First-principles data

Formula  Symmetry  Case  Method  Remark  Highest spin magnetic moment among all atomic sites [μ_B]
Cu2Cr3SbSe8  R-3m, No. 166  -  HSE  -  3.031
VAlO3  P21/m, No. 11  (100) facet, 14.7 Å film  GGA-PBEsol  not the ground state  1.606
L12 CrPt3  Pm-3m, No. 221  (311) facet, 7.0 Å film  GGA-PBEsol  doubtful: the result may have an error that comes from the set-up or the analysis  2.965
CuMoO4-III  P-1  -  vdW-DF2  not the ground state  0.001
thoreaulite (Ta2SnO6)  -  Cr_Ta defect, 1 in 8  GGA-PBEsol  doubtful: differences from other cells or methods may come from unequal k-meshes, smearings or other settings  0.895
CsYMnBr6  P312, No. 149  (11-20) facet, 7.0 Å film  EV93  -  4.395
RbLiRhF6  P312, No. 149  (11-20) facet, 5.3 Å film  r²SCAN  -  0.577
TlFeBr3  Pnma, No. 62  -  HISS  -  3.682
Y2CoMnO6  P21/c  (010) surface, 11.1 Å film  HSE  -  2.842
Fe6Nb6SO23  P1, No. 1  -  B3PW91  not the ground state  4.193
Ti3CoS6  R-3, No. 148  neutral V_Ti defect (site 1 of 2), 30-atom cell  mTASK  -  2.078
B2 ScCo  -  (110) facet, 8.7 Å film  r²SCAN  -  1.409